Calculated properties

Within r2SCAN+rVV10, Na6CeO5 (space group I4mm) is found to have a magnetization M of 0.00 Bohr magnetons per atom.

Within r2SCAN+rVV10, KNiAsO4 (space group R-3) is found to have a magnetization M of 0.00 Bohr magnetons per atom.

Within DFT (r2SCAN), monoclinic KCr3SiO8 (space group Cm) (remark: the magnetic order is undecided) is found to have a magnetization M of 0.54 Bohr magnetons per atom.

Fe3Ir (space group Fm-3m) was studied in DFT (r2SCAN), where its magnetization M equals 2.40 Bohr magnetons per atom.

orthorhombic RbFeOBr2 (space group Pbcm) was studied in r2SCAN+rVV10, where its magnetization M equals 0.00 Bohr magnetons per atom.

triclinic Mn2F5 (space group P-1) was studied in DFT (PBE), where its magnetization M equals 0.00 Bohr magnetons per atom.

tetragonal NaCoSnO4 (space group P4122) was studied in DFT (r2SCAN), where its magnetization M equals 0.00 Bohr magnetons per atom.

Li3BeCd2P3 (space group Cc) was studied in DFT (r2SCAN), where its magnetization M equals 0.00 Bohr magnetons per atom.

Within DFT (r2SCAN), orthorhombic W2Co3Si (space group Cmcm) (remark: the magnetic order is undecided) is found to have a magnetization M of 0.00 Bohr magnetons per atom.

hexagonal MoI3 (space group P-62m) was studied in r2SCAN+rVV10, where its magnetization M equals 0.00 Bohr magnetons per atom.

cubic MnCuBe2 (space group Fm-3m) was studied in DFT (r2SCAN), where its magnetization M equals 0.86 Bohr magnetons per atom.

LaCu3Si2 (space group P6/mmm) was studied in DFT (PBE), where its magnetization M equals 0.00 Bohr magnetons per atom.

monoclinic Co2F7 (space group Cm) was studied in DFT (r2SCAN), where its magnetization M equals 0.11 Bohr magnetons per atom.

monoclinic MnSiO4 (space group C2/m) was studied in r2SCAN+U, where its magnetization M equals 0.00 Bohr magnetons per atom.

rhombohedral Sr4Pt5Ge3 (space group R3) was studied in DFT (r2SCAN), where its magnetization M equals 0.00 Bohr magnetons per atom.

Within r2SCAN+U+rVV10, VOI2 (space group Imm2) (remark: the magnetic order is undecided) is found to have a magnetization M of 0.25 Bohr magnetons per atom.

triclinic KAlSi2S6 (space group P1) was studied in r2SCAN+rVV10, where its magnetization M equals 0.00 Bohr magnetons per atom.

triclinic ordered PI3.5Cl2.5O3 (space group P1) was studied in r2SCAN+D4, where its magnetization M equals 0.00 Bohr magnetons per atom.

tetragonal Tl2WO4 (space group I4/mmm) was studied in hybrid DFT (HSE06), where its magnetization M equals 0.00 Bohr magnetons per atom.

Within r2SCAN+rVV10, Na2PdAs2 (space group Cmcm) is found to have a magnetization M of 0.00 Bohr magnetons per atom.

Mg13Ni2Pb2 (space group I4/mmm) was studied in DFT (r2SCAN), where its magnetization M equals 0.00 Bohr magnetons per atom.

orthorhombic LaLuPt2 (space group Cmcm) was studied in DFT (r2SCAN), where its magnetization M equals 0.00 Bohr magnetons per atom.

Within DFT (r2SCAN), cubic Nb3Co2Ga (space group Fd-3m) is found to have a magnetization M of 0.49 Bohr magnetons per atom.

Within DFT (r2SCAN), cubic K2NiVF6 (space group Fm-3m) is found to have a magnetization M of 0.50 Bohr magnetons per atom.

Within DFT (r2SCAN), orthorhombic Na2FeSiS4 (space group I222) is found to have a magnetization M of 0.50 Bohr magnetons per atom.

Within DFT (r2SCAN), MgTiNbB6 (space group P-6m2) is found to have a magnetization M of 0.00 Bohr magnetons per atom.

Within DFT (r2SCAN), tetragonal BaMnSi (space group P4mm) is found to have a magnetization M of 0.00 Bohr magnetons per atom.

Within DFT (r2SCAN), tetragonal Zr2Pd2In (space group P4/mbm) is found to have a magnetization M of 0.00 Bohr magnetons per atom.

Within DFT (r2SCAN), monoclinic Ta6Ni7Ir2Pt5 (space group C2/m) is found to have a magnetization M of 0.00 Bohr magnetons per atom.

Within DFT (r2SCAN), tetragonal KAuS2 (space group P4/mbm) is found to have a magnetization M of 0.00 Bohr magnetons per atom.

Experiment gives Fe2O3 (γ (cubic, spinel type), Fd-3m) a saturation moment per atom of 0.478 μB (at saturation). Fe2O3 (space group Cm) was studied in DFT (r2SCAN), where its magnetization M equals 0.50 Bohr magnetons per atom.

Within DFT (PBE), trigonal MnRuAl (space group P3m1) is found to have a magnetization M of 0.05 Bohr magnetons per atom.